Computed values

We ran HISS on an O-decorated regular Ge-Ge bond near the GeO2/Ge(001) interface (1.1 Å into the Ge from interface 1) (remark: one site in one model; one charge is only metastable; the same calculation in HSE06 missed its lab check) and found that its transition level above valence band of Ge (0/-2) is 1.65 eV.